| Compound | Space group | System | Functional | Mean atomic volume [Å3/atom] |
|---|---|---|---|---|
| hexagonal MgHgZnSe3 | P63mc | under 6 GPa | DFT-r2SCAN | 24 |
| triclinic Sb4Te4Se3S | P1 | - | DFT-PBEsol | 29 |
| hexagonal TiZnGa | P63/mmc | - | DFT-r2SCAN | 15 |
| TiVGe4 | F222 | +0.8% biaxial strain in the (001) plane | DFT-r2SCAN | 15 |